First-principles data

Within HSE06 ΔSCF on r2SCAN geometries, a Zn atom (neighbours O at 1.87, 1.89 and 1.91 Å; nearest metal Ga at 2.98 Å; 2.7 Å from the defect) at an O vacancy (charge +2; the missing O was bonded to 1 In, 2 Ga and 1 Zn; nearest metals Ga at 2.2 Å, Ga at 2.2 Å, In at 2.3 Å, Zn at 2.7 Å and In at 3.3 Å) in amorphous-phase InGaZnO4 (remark: not checked against measurements; a learned potential made the glass; without the cell's charged background, about 0.2 eV higher per unit of positive charge) is found to have a Zn 2p binding energy relative to the average for zinc in the defect-free film of 0.73 eV.